First-principles data

In₂ZnN (Cmcm, No. 63), uniaxial strain ∥ [100]: +1.5% | r2SCAN | volume 17.0 Å³ per atom
LaIrGa₅ (P4/mmm, No. 123) | PET-OMat-S (machine-learned potential) | formation energy -0.55 eV per atom
Hf6CoGa2 (P-62m), at 8 GPa | LDA | theoretical band gap 0.00 eV
Li2MgI4 (Imma) | HSE06 | energy relative to the Cmmm order 57.12 meV/atom
Ca2Cu2CoO2S2 (I4/mmm) | PBEsol | volume 13.7 Å³ per atom
Ti9Zn3CN2 (P-3m1) | HSE06 | formation energy -0.82 eV per atom
HgZn₆Te₇ (R3m, No. 160) | MACE-MPA-0 (machine-learned potential) | volume 30.8 Å³ per atom
ordered Cd₀.₂Zn₀.₈S₀.₄Se₀.₆ (I4̄m2, No. 119) | PBEsol | elastic Debye temperature 272.8 K
C₁₀Br₈N₂ (P2₁/c, No. 14), external pressure of 3 GPa | r2SCAN+D3(BJ) | longest distance from N to its first shell of neighbours 1.174 Å | change in volume -15.26 %
CrMnCo₄Al₂ (R3̄m, No. 166) | HSE06 | theoretical band gap 0.00 eV
MnCo (Pnma) | MACE-MPA-0 (machine-learned potential) | bulk modulus 133 GPa
Mn₂Se₃ (P2₁/m, No. 11) | r2SCAN | density of states within about 0.2 eV of the Fermi level 0.396 states/eV per atom | spin polarisation near the Fermi level 100 % | largest spin moment on one atom 4.105 μB
MoIrSi (Pnma, No. 62), cell parameters taken from MoCoSi | mBEEF | density of states within about 0.4 eV of the Fermi level 0.579 states/eV per atom
β-ytterbium borate | HSE06+BSE | binding energy of the lowest direct exciton 1.163 eV | energy of the lowest bright exciton 6.721 eV | reflectance at 589 nm 9.168 % | refractive index at 589 nm 1.869; vs expt.: YbBO3 (phase not stated): refractive index 1.812 (at 589 nm, middle principal value)
NiIrCu₆ (P4/mmm, No. 123) | AM05 | density of states within about 0.2 eV of the Fermi level 0.750 states/eV per atom
ordered Sc₀.₅Ga₀.₅N (P3m1, No. 156), external pressure of 6 GPa | LDA | theoretical band gap 2.36 eV
Pb₃Hg₂S₄Te (R3m, No. 160), external pressure of 4 GPa | PBEsol | volume 23.4 Å³ per atom
SrNi2GaAl (I-4m2) | PBEsol | elastic constant C33 125.2 GPa | elastic constant C44 46.68 GPa | Poisson's ratio (Hill average) 0.327 | longitudinal speed of sound in a polycrystal 4.744 km/s | transverse speed of sound in a polycrystal 2.403 km/s | elastic Debye temperature 310.4 K
Sc₄AlC₂Pb (P6̄m2, No. 187) | r2SCAN | bulk modulus 94 GPa
Sc₅HfN₅ (C2/m, No. 12), external pressure of 9 GPa | r2SCAN | lattice constant a 9.969 Å | lattice constant b 4.439 Å | lattice constant c 6.288 Å | density 5.959 g/cm³ | mean distance to the nearest neighbour 2.184 Å | shortest distance from Hf to its first shell of neighbours 2.213 Å
Mo₂OsTe₄ (P1̄, No. 2) | PBEsol | theoretical band gap 0.22 eV
ordered LaFeSi₀.₅Ge₁.₅ (Pm, No. 6) | HISS | density of states within about 0.4 eV of the Fermi level 0.341 states/eV per atom
PbGeSeO₆ (P312, No. 149) | HSE06 | formation energy -1.13 eV per atom
LaMnRuP₂ (F222, No. 22) | r2SCAN | density 7.026 g/cm³ | mean distance to the nearest neighbour 2.421 Å | lattice constant a 5.649 Å | lattice constant b 10.58 Å | lattice constant c 16.94 Å
In₅GaSe₆ (Cm, No. 8), ε_biax = -1% in the (001) plane | r2SCAN+D3(BJ) | energy relative to the unstrained cell 1.680 meV/atom | mean in-plane stress, positive in tension -0.919 GPa
ZrTi₂N (Cmmm, No. 65) | PET-OMAD-S (machine-learned potential) | lowest optical phonon at the zone centre (negative if imaginary) 160.3 cm⁻¹
strontium hexafluorogermanate (Fm3̄m, No. 225) | SevenNet-0 (machine-learned potential) | formation energy -3.03 eV per atom
VNi₂Te₆ (C2/m, No. 12) | vdW-DF2 | density of states within about 0.2 eV of the Fermi level 0.529 states/eV per atom | spin polarisation near the Fermi level 29.19 % | largest spin moment on one atom 1.977 μB
Fe2Al (P-3m1) | r2SCAN | elastic constant C12 99.48 GPa | elastic constant C13 54.21 GPa | elastic constant C33 369.9 GPa | elastic constant C44 77.03 GPa | largest spin moment on one atom 2.562 μB | Poisson's ratio (Hill average) 0.271
Ti₃Mo₂Ru₅ (P4/mmm, No. 123) | PBEsol | formation energy -0.35 eV per atom
CoAl₂ (I4/mmm, No. 139), cell parameters taken from RuAl₂ | r2SCAN | magnetic moment 0.33 μB per atom
NaAu₂PO₄ (I4̄2m, No. 121) | PBEsol | volume 13.3 Å³ per atom